DFT results

Within r²SCAN, missing O atom with 2 H atoms added, near the boundary of amorphous HfO$_{2}$ on amorphous InGaZn$_{4}$O$_{7}$ (2.7 Å into the amorphous InGaZn4O7 from interface 1) (remark: one site in one model; includes a wider rearrangement of the stack; a lower structure may be missing; the passivant doesn't stay bonded at the defect; binding against interstitial H probably comes from the glass's unlike sites, not an attraction; not checked against measurements) is found to have a binding energy (positive if bound) relative to 2 separate atoms of interstitial H 5.8 Å into the amorphous InGaZn$_{4}$O$_{7}$, Fermi level at mid-gap of amorphous InGaZn$_{4}$O$_{7}$ of 1.08 eV.